First-principles data

Calculations on UCeNa2Cl8 (P2/m) with r2SCAN+U yield an electrons per atom (filled shells, Cl 3p) of 5.5 and a band centre from the valence band top (filled shells, Cl 3p) of -3.92 eV.
With r²SCAN, we obtain for Sn2In3AuS8 (R3m) a band centre from the Fermi level (filled shells, Sn 5s) of -6.99 eV, an electrons per atom (filled shells, Sn 5p) of 1.8, an electrons per atom (filled shells, S 3p) of 4.6 and a band centre from the Fermi level (filled shells, S 3p) of -3.71 eV.
Calculations on Pt5RhMg2 (Pbam) with r²SCAN yield a nearest neighbours (Mg–Pt) of 2.75 Å, a nearest neighbours (Rh–Pt) of 2.75 Å and a nearest neighbours (Pt–Pt) of 2.76 Å.
Calculations on GaIn3Sc12 (P4/mmm) with r²SCAN yield a magnetisation of 0.24 T and a spin polarisation at Fermi level of 71 %.
With HSE, we obtain for Ga2Ba3N4 (Pnna) a computed band gap of 2.63 eV.
With r²SCAN, we obtain for Sn2Pd3Ba3 (Pnma) a mean Bader basin volume (Ba) of 30.6 Å³, a mean Bader basin volume (Pd) of 30.2 Å³ and a mean Bader basin volume (Sn) of 29.3 Å³.
With r²SCAN, we obtain for Ba3In2Sn7 (R-3m) a mean Bader charge (Ba) of 1.22 e, a mean Bader charge (In) of -0.05 e and a mean Bader charge (Sn) of -0.51 e.
Calculations on ThBi2Ba3O9 (P-3m1) with r²SCAN yield a states at the Fermi level of 0.026 per eV per atom.
With r²SCAN, we obtain for TiCo2Ge (P6_3/mmc) a resistivity times mean free path along worst axis of 32.1 ×10⁻¹⁶ Ω m².
With r²SCAN, we obtain for Ir2CoMo (Cmcm) a volume of 13.6 Å³/atom.
With r²SCAN, we obtain for Ti3RhC (Cmcm) a unscreened plasma energy of free electrons of 2.77 eV, a least unscreened plasma energy over polarisations of 2.40 eV, a lowest plasmon of 11.34 eV, a plasmonic quality −ε1/ε2 at 633 nm of 0.03, a sunlight absorbed by an opaque piece of 43 % and a daylight through a 10 nm film of 24 %.
Calculations on Pt5CoV4 (Pmmm) with r²SCAN yield a formation energy of -0.53 eV/atom.
Calculations on Ir2Rh9Fe (P4/mmm) with r²SCAN yield a sizes of spin moments (with spin-orbit coupling, Fe) of 3.36 μB.
Calculations on Al3Ir2La (Cmcm) with r²SCAN yield a volume of 18.5 Å³/atom.
Calculations on Sn2Pt2NbSc (Pmn2_1) with r²SCAN yield an elastic constant (C44) of 74.6 GPa, an elastic constant (C55) of 74.5 GPa and an elastic constant (C66) of 55.2 GPa.
Calculations on W5Ta4Ti (P4/mmm) with r²SCAN yield a mean Bader charge (Ti) of 1.19 e, a mean Bader charge (Ta) of 0.68 e and a mean Bader charge (W) of -0.78 e.